Calculated properties

Within DFT-r2SCAN, monoclinic Ta₈Au₄N₃ (P2/m, No. 10) is found to have a V/N of 15.2 Å³ per atom.
Within r2SCAN+rVV10, monoclinic Rb₂CuVTe₂Se₂ (C2/c, No. 15) is found to have a net magnetization of 0.00 μ_B/atom.